- Ti₂NbSn (Cmcm): GGA-PBEsol atomic volume 17.5 Å3/atom